DFT results

SevenNet-0 (machine-learned potential) predicts that Ru$_2$PtGa$_3$ (P4/mmm) has a G$_{VRH}$ of 32.40 GPa, a VRH-averaged elastic modulus E of 91.60 GPa, a second-order elastic constant C$_{11}$ of 218.5 GPa, a second-order elastic constant C$_{12}$ of 154.9 GPa, a second-order elastic constant C$_{13}$ of 158.5 GPa and a second-order elastic constant C$_{33}$ of 210.2 GPa. MACE-MPA-0 (machine-learned potential) gives Ni$_2$PdIn$_2$ (P3m1) a G$_{VRH}$ of 33.96 GPa, a VRH-averaged elastic modulus E of 91.74 GPa, a second-order elastic constant C$_{11}$ of 153.3 GPa, a second-order elastic constant C$_{12}$ of 105.1 GPa, a second-order elastic constant C$_{13}$ of 55.20 GPa and a second-order elastic constant C$_{33}$ of 185.2 GPa. SevenNet-0 (machine-learned potential) predicts that LaCoNiGa$_5$ (C2/c) has a G$_{VRH}$ of 21.56 GPa, a VRH-averaged elastic modulus E of 59.84 GPa, a largest normal-mode wavenumber at the simulation cell's Brillouin-zone center of 299.0 1/cm, an energy relative to the Imm2 ordering of 1.620 meV/atom, a Hill-averaged Poisson ratio of 0.388 and a speed of sound (longitudinal, polycrystalline) of 4.009 km s⁻¹. EAM (force field) predicts that CoNiPt2 (P-6m2) has a G$_{VRH}$ of 56.40 GPa, a VRH-averaged elastic modulus E of 156.4 GPa, a second-order elastic constant C$_{11}$ of 318.0 GPa, a second-order elastic constant C$_{12}$ of 213.2 GPa, a second-order elastic constant C$_{13}$ of 178.4 GPa and a second-order elastic constant C$_{33}$ of 304.1 GPa. PBEsol predicts that AgAlS$_2$ (R3m) has a G$_{VRH}$ of 19.93 GPa, a VRH-averaged elastic modulus E of 55.51 GPa, a structural energy difference relative to the Ama2 form of -50.50 meV/atom, a Hill-averaged Poisson ratio of 0.393 and a speed of sound (longitudinal, polycrystalline) of 4.954 km s⁻¹. SevenNet-0+D3(BJ) (machine-learned potential) gives monoclinic NaHO (P2$_1$/m) a G$_{VRH}$ of 18.17 GPa, a VRH-averaged elastic modulus E of 44.75 GPa, a Hill-averaged Poisson ratio of 0.232, a speed of sound (longitudinal, polycrystalline) of 4.865 km s⁻¹, an aggregate shear-wave velocity V$_S$ of 2.875 km s⁻¹ and a Debye characteristic temperature from elastic data of 439.1 K. PET-OMAD-S (machine-learned potential) predicts that LaVSe$_4$ (I4$_1$/a) has a G$_{VRH}$ of 14.02 GPa, a VRH-averaged elastic modulus E of 38.20 GPa, a second-order elastic constant C$_{11}$ of 64.03 GPa, a second-order elastic constant C$_{12}$ of 35.23 GPa, a second-order elastic constant C$_{13}$ of 39.73 GPa and a second-order elastic constant C$_{33}$ of 59.87 GPa. PET-MAD-S 1.6 (machine-learned potential) gives V$_5$W$_2$ (R$\bar{3}$m) a G$_{VRH}$ of 48.70 GPa, a VRH-averaged elastic modulus E of 133.2 GPa, a second-order elastic constant C$_{11}$ of 233.4 GPa, a second-order elastic constant C$_{12}$ of 129.3 GPa, a second-order elastic constant C$_{13}$ of 141.5 GPa and a second-order elastic constant C$_{33}$ of 211.9 GPa. MACE-MPA-0 (machine-learned potential) predicts that FeNiCo$_{16}$ (C2/m) has a G$_{VRH}$ of 97.78 GPa, a VRH-averaged elastic modulus E of 251.2 GPa, a Hill-averaged Poisson ratio of 0.285, a speed of sound (longitudinal, polycrystalline) of 6.045 km s⁻¹, an aggregate shear-wave velocity V$_S$ of 3.317 km s⁻¹ and a Debye characteristic temperature from elastic data of 495.4 K. SevenNet-0 (machine-learned potential) gives Fe3CoPtNi7 (Pmmm) a G$_{VRH}$ of 58.18 GPa, a VRH-averaged elastic modulus E of 157.6 GPa, a Hill-averaged Poisson ratio of 0.354, a speed of sound (longitudinal, polycrystalline) of 5.061 km s⁻¹, an aggregate shear-wave velocity V$_S$ of 2.402 km s⁻¹ and a Debye characteristic temperature from elastic data of 357.2 K. PET-OMAD-S (machine-learned potential) gives ordered Ga$_{0.6}$Al$_{0.4}$P$_{0.6}$As$_{0.4}$ (R3m) a G$_{VRH}$ of 41.18 GPa, a VRH-averaged elastic modulus E of 104.3 GPa, a second-order elastic constant C$_{11}$ of 137.5 GPa, a second-order elastic constant C$_{12}$ of 47.49 GPa, a second-order elastic constant C$_{13}$ of 37.85 GPa and a second-order elastic constant C$_{33}$ of 146.9 GPa. PET-OMat-S (machine-learned potential) gives Zr$_2$PdNi$_3$Al$_2$ (P3m1) a G$_{VRH}$ of 56.44 GPa, a VRH-averaged elastic modulus E of 149.8 GPa, a second-order elastic constant C$_{11}$ of 224.9 GPa, a second-order elastic constant C$_{12}$ of 112.0 GPa, a second-order elastic constant C$_{13}$ of 96.80 GPa and a second-order elastic constant C$_{33}$ of 234.3 GPa. MACE-MPA-0 (machine-learned potential) predicts that La$_2$RhIn$_4$Pb$_2$ (I4/mmm) (fixed La$_2$RhIn$_4$Ge$_2$ cell) has a G$_{VRH}$ of 19.47 GPa, a VRH-averaged elastic modulus E of 54.89 GPa, a second-order elastic constant C$_{11}$ of 149.1 GPa, a second-order elastic constant C$_{12}$ of 81.27 GPa, a second-order elastic constant C$_{13}$ of 68.63 GPa and a second-order elastic constant C$_{33}$ of 174.9 GPa. MACE-MPA-0 (machine-learned potential) gives Nb$_3$Cr$_2$Mo$_3$ (Immm) a G$_{VRH}$ of 94.51 GPa, a VRH-averaged elastic modulus E of 252.7 GPa, a Hill-averaged Poisson ratio of 0.337, a speed of sound (longitudinal, polycrystalline) of 6.587 km s⁻¹, an aggregate shear-wave velocity V$_S$ of 3.265 km s⁻¹ and a Debye characteristic temperature from elastic data of 435.7 K. PET-OMat-S (machine-learned potential) predicts that SrCuF$_4$ (Cmcm) has a G$_{VRH}$ of 17.85 GPa, a VRH-averaged elastic modulus E of 48.37 GPa, a Hill-averaged Poisson ratio of 0.355, a speed of sound (longitudinal, polycrystalline) of 4.273 km s⁻¹, an aggregate shear-wave velocity V$_S$ of 2.025 km s⁻¹ and a Debye characteristic temperature from elastic data of 278.5 K. MACE-MPA-0 (machine-learned potential) predicts that MgMnNi2N (P4/mmm) has a G$_{VRH}$ of 62.26 GPa, a VRH-averaged elastic modulus E of 162.5 GPa, a second-order elastic constant C$_{11}$ of 243.1 GPa, a second-order elastic constant C$_{12}$ of 88.56 GPa, a second-order elastic constant C$_{13}$ of 80.70 GPa and a second-order elastic constant C$_{33}$ of 265.4 GPa.